HSE06 gives a 2D sheet of GST-124 (GeSb2Te4) [No. 160] (1-layer-thick film) (remark: doubtful) an ionization energy of 4.69 eV. LDA predicts that the (0 0 1) surface plane of NaSb [No. 14] (slab thickness = 5.5 Å) has an ionization energy of 3.88 eV.